Calculated properties

gaseous SeH(SMe), name: hydrido(methanethiolato)selenium | ωB97X-D3(BJ) | central atom–ligand distance d(Se–H) 1.469 Å | r(Se-S) 2.172 Å | H-Se-S bond angle 97 degrees
bare Ru(0001), reaction [CH3O3S]* + Ru(tmm)(CO)3 → [CH3O3S]Ru(tmm)(CO)2* + CO (Ru(tmm)(CO)3 = tricarbonyl(trimethylenemethane)ruthenium) at a full inhibitor layer of methanesulfonic acid (bound by MeSO3H → CH3SO3* + ½ H2; 5.7 per nm²), less one molecule per cell,, 1.57 nm² cell, gas at 10 Pa | transition-state theory on rev-vdW-DF2//r2SCAN+rVV10 (remark: not checked against measurements; with estimated vibrations) | Arrhenius activation energy referenced to the adsorbed state at 250 °C 1.41 eV | common logarithm of the forward reaction rate coefficient (per second, from the adsorbed state) at 250 °C -1.1 | log10(k_rev/s⁻¹) at 250 °C 7.5 | −kB d ln k_des/d(1/T) of the gaseous product at 250 °C 0.39 eV | log10 of the desorption rate constant of the gaseous product in s⁻¹ at 250 °C 10.9 | log10 of the reactive sticking probability at 250 °C -14.5
gas-phase reaction Ti(NHtBu)(OMe)3 → Ti(NH2)(OMe)3 + Me2C=CH2 | ωB97M(2)//PBE0-D3(BJ) (remark: not checked against measurements) | enthalpy of reaction at 298 K 77.4 kJ/mol
adsorbed layer of Cl atoms on Si-terminated NbSi2(10-12), 1.53 nm² of surface per periodic cell | rev-vdW-DF2 (remark: the surface itself rearranges) | surface work function at 11.1 adsorbates/nm² 5.41 eV | average Bader charge per adsorbate at a coverage of 11.1 nm⁻² -0.66 e
the reaction Al(CH3)3F* → Al(CH3)3* + F* on W(110) | rev-vdW-DF2 (remark: this method missed its lab check; a pose with a barely broken bond is lower; only an estimate, as no saddle converged; the top lies below the separated reactants or products) | Ea from the adsorbed reactant -0.01 eV
dissociation of adsorbed SiH3SiH2 into adsorbed SiH3 and SiH2 on the Si-terminated (112) surface of tetragonal MoSi2 | r2SCAN+rVV10//rev-vdW-DF2 (remark: the same calculation in rev-vdW-DF2 missed its lab check) | Ea from the adsorbed reactant 0.60 eV
Mo(110) surface with a 1/2 ML (2×1) oxygen overlayer in threefold sites, O atom (in CH3O; bonded to C, and to 3 Mo of the surface) of reacted SiMe3(OMe) (split into C3H9Si (on O) and CH3O (on Mo)), surface concentration Γ = 0.89 nm⁻² | PBEsol ΔSCF on r2SCAN+rVV10 geometries (remark: not checked against measurements; other products may be lower) | core-level O 1s binding-energy shift (relative to O bonded to C and Si in gaseous SiMe3(OMe), after adding the adsorbate-free surface's work function) -0.22 eV
copper (Fm-3m), pair of substitutional Al and Si atoms on the Cu sublattice, cell with 108 lattice sites, actual separation 4.40 Å, nominal site separation 4.37 Å, 2 mutual host neighbours | r²SCAN | relaxation volume difference ΔΩ_rel (pair minus sum of isolated defects) -0.3 Å3 | maximum host-atom displacement 0.03 Å | Bader charge on Al 1.75 e | shortest aluminum-copper distance 2.53 Å | Al off-site displacement 0.01 Å | Bader charge on Si 0.10 e
amorphous indium gallium zinc oxide with an atomic ratio of In:Ga:Zn = 2:1:1, Zn atom (bonded to 5 O at 1.97 to 2.19 Å), defect-free quenched configuration #7 | LAK on r2SCAN geometries (remark: such values missed their lab check; a learned potential made the glass) | nuclear quadrupole coupling constant C_Q of ⁶⁷Zn 21.9 MHz
4H-silicon carbide, N–F complex (N_i–F_C), 4H polytype, charge +1, spin 1/2, on the hexagonal site of C, about Cs symmetry, nucleus: C with 4 Si at 1.85 to 1.89 Å, 2.64 Å from the atom with the most spin, mean of 2 alike | r2SCAN on HSE06 geometries (remark: a lower, rearranged state exists; in a test radical the isotropic part was over 25% off the all-electron value) | ¹³C isotropic hyperfine parameter a_iso 3.93 MHz | ¹³C anisotropic hyperfine parameter b (A∥ = a + 2b) 2.64 MHz
H3PO4-mediated Si–O bond hydrolysis in Si(OH)3–OSiF3 (SiO2 cluster model) in water, associative attack at 1 molar etchant, with 3 more water molecules included explicitly | PBE0-D3(BJ)/SMD//B3LYP-D4 (remark: this method missed its lab check) | Gibbs free energy of the reactant complex relative to the separated reactants at 25 °C 5.2 kJ/mol | G_rel of the 1st TS (forming Si–O bond, 25 °C, zero at separated reactants) 52.3 kJ/mol | Gibbs free energy of the first intermediate (adduct) relative to the separated reactants at 25 °C 49.1 kJ/mol | Gibbs free energy of the second intermediate (adduct) relative to the separated reactants at 25 °C 55.3 kJ/mol | G_rel of the 3rd TS (Si–O bond scission with H transfer, T = 25 °C, zero at isolated reactants) 76.4 kJ/mol | product-complex free energy at 25 °C, referenced to the free reactants 26.1 kJ/mol
amorphous In2O3 with an amorphous HfO2 overlayer, model's 20 O atoms bonded to four Hf in the amorphous HfO2 in a stack | PBEsol on HSE06 geometries (remark: atoms' shifts narrowly missed their lab check; one small model of the interface; includes this model's interface dipole) | mean initial-state O 1s binding energy shift relative to the average in the amorphous In2O3 interior -0.18 eV | initial-state O 1s XPS shift (minimum, referenced to the average peak position inside the amorphous In2O3 film) -0.59 eV | O 1s ΔBE_max (initial state, vs. a-In2O3 interior mean) 0.24 eV
Si0.5Ge0.5(100), with OH on each dimer's Si and H on its Ge, on alternate sides of the row, etch step (*Ge)(*GeH)(*Si)Si(OH) + HF(g) + H2O(g) → (*Ge)(*GeH)SiF(OH) + *SiH + H2O(g) (HF breaking the Si-Si back bond, with H2O as the proton's relay), at the Si that starts bonded to O at 1.66, Si at 2.36, Ge at 2.40 and Ge at 2.47 Å, whose 2.36 Å bond breaks, 1.22 nm² cell | rev-vdW-DF2//r2SCAN+rVV10 (remark: not checked against measurements; one random arrangement of the alloy) | total adsorption energy of the two co-adsorbed reactants (negative for exothermic adsorption) -1.25 eV
aqueous cleavage of the Si-Ge bond of Si(OSiH3)2(GeH3)-GeH3 (a cluster model of SiGe under its native oxide) by water, direct pathway with no adduct intermediate, in pure water, 3 extra water molecules treated explicitly | ωB97M-V/SMD//B3LYP-D4 (remark: this method missed its lab check; in ωB97M-V/SMD it lies below a neighboring minimum, so is no barrier from that side) | free energy of the hydrogen-transfer transition state TS2 with respect to the isolated reactants at 25 °C 44.7 kJ/mol
amorphous gallium-zinc oxide (2:1 Ga:Zn), defect-free quenched configuration #1 | LAK ΔSCF on r2SCAN geometries (remark: such values missed their lab check; a learned potential made the glass) | offset of the mean oxygen 1s minus gallium 2p binding-energy difference from the crystalline beta-Ga2O3 value -0.07 eV | change in mean BE(O 1s) − mean BE(Zn 2p) vs. crystalline ZnO -0.07 eV
methylated amorphous SiO2 (a model of SiOCH), with 2.8 Si-CH3 and 1.4 OH per nm², reaction Mo(C6H6)2 → Mo(C6H6)* + C6H6, 1.45 nm² cell, gas at 10 Pa | transition-state theory on optB88-vdW//r2SCAN+rVV10 (remark: r2SCAN+rVV10 missed its lab check on sticking probabilities; a lower path may exist; an upper limit; from a constrained structure, not a true saddle; one patch of a glass that a learned potential made; the slab may have a lower form; with estimated vibrations) | common logarithm of the forward reaction rate coefficient (per second, from the adsorbed state) at 250 °C -0.4